Calculated properties

HfN [Fm-3m, no. 225], randomly distributed S_N substitutional defects, 2.9 defects per 100 lattice sites, i.e. 6% of the N sublattice by DFT (PBEsol) → mass density 13.8 g/cc, (V − V_perfect)/V_perfect at equal number of lattice sites (uncertainty ≥ 0.5 pp) 2.6 %
titanium-doped HfO2 in the polar Pca2_1 phase, Ti on 6.25% of cation sites, fully relaxed, single Hf30Ti2O64 SQS by r2SCAN+rVV10 → ρ 10.236 g/cc, effective IR-active phonon frequency 302 cm⁻¹